Calculated properties

At the r2SCAN level, Cd2BaP2 (P-3m1) shows an enthalpy of formation of -0.76 eV/atom.
At the r2SCAN+rVV10 level, TlLiSb2 (P4/mmm) shows an enthalpy of formation of -0.20 eV/atom.
According to r2SCAN+rVV10, YBrCl6 (C2/c) has an enthalpy of formation of -1.35 eV/atom.
According to r2SCAN+rVV10, NiY2Sb4 (P-4m2) has an enthalpy of formation of -0.86 eV/atom.